## PtPd<sub>2</sub>Zn<sub>6</sub> in C2/m, -2.25% biaxial strain in the (001) plane, other dimensions held
PBEsol results
N(E) within ~0.2 eV of E<sub>F</sub>: 0.253 states/eV per atom
ΔE vs. the undeformed cell: 14.97 meV atom⁻¹
average of the two in-plane principal stresses (tension taken as positive): -8.148 GPa

## Ti<sub>2</sub>SnN in P6<sub>3</sub>/mmc, +2% biaxial strain in the (0001) plane
N12 results
N(E) within ~0.2 eV of E<sub>F</sub>: 0.701 states/eV per atom
ΔE vs. the undeformed cell: 9.418 meV atom⁻¹
average of the two in-plane principal stresses (tension taken as positive): 5.723 GPa

## Y3InN in Pm-3m
r²SCAN results
remark: doubtful: two programs disagree under PBEsol
N(E) within ~0.2 eV of E<sub>F</sub>: 0.397 states/eV per atom

## VRh<sub>2</sub> in I4/mmm, on the lattice of CrRh2
r2SCAN+rVV10 results
N(E) within ~0.2 eV of E<sub>F</sub>: 1.028 states/eV per atom
Fermi velocity averaged over the Fermi surface: 4.379 10⁵ m/s

## IrPtPd<sub>4</sub>Au<sub>2</sub> in I4/mmm
r2SCAN+rVV10 results
remark: doubtful: the average over energy may be far from the value at the Fermi level itself, and can even change the other way
N(E) within ~0.2 eV of E<sub>F</sub>: 1.161 states/eV per atom

## Bi2PS in R-3m, on the lattice of Bi2AsS
SCAN results
remark: doubtful
N(E) within ~0.2 eV of E<sub>F</sub>: 0.521 states/eV per atom

## FeNi<sub>2</sub>Ga in P4/mmm, at 5 GPa
HSE06 results
N(E) within ~0.2 eV of E<sub>F</sub>: 0.227 states/eV per atom
DOS spin polarization near E<sub>F</sub>: 9.90 %
largest atomic spin magnetic moment: 3.175 μB

## In<sub>3</sub>AlN<sub>2</sub>As<sub>2</sub> in Pm
LDA results
N(E) within ~0.2 eV of E<sub>F</sub>: 0.076 states/eV per atom

## layered perovskite Sr<sub>2</sub>MoO<sub>4</sub> in I4/mmm
LDA results
N(E) within ~0.2 eV of E<sub>F</sub>: 0.365 states/eV per atom

## CrMn<sub>2</sub>Co in Fm-3m, +2.4% biaxial strain in the (110) plane, other dimensions held
PBEsol results
remark: doubtful
N(E) within ~0.2 eV of E<sub>F</sub>: 0.337 states/eV per atom
Fermi velocity averaged over the Fermi surface: 3.304 10⁵ m/s
DOS spin polarization near E<sub>F</sub>: 23.26 %
largest atomic spin magnetic moment: 2.526 μB
magnetocrystalline anisotropy energy E<sub>MCA</sub> (positive favors an easy axis): -0.005 meV atom⁻¹
volumetric magnetocrystalline anisotropy K<sub>mc</sub> (positive for easy axis, negative for easy plane): -0.072 MJ/m³

## MnPd<sub>2</sub> in C2/m
PBEsol results
N(E) within ~0.2 eV of E<sub>F</sub>: 0.518 states/eV per atom
largest atomic spin magnetic moment: 3.746 μB
experiment: MnPd2 (orthorhombic, Pnma): ordered moment 4 μB (powder, for Mn, sample with 32 at% Mn, neutron diffraction)

## Ni<sub>2</sub>AuCuSn<sub>4</sub> in P-3m1
SCAN+rVV10 results
N(E) within ~0.2 eV of E<sub>F</sub>: 0.398 states/eV per atom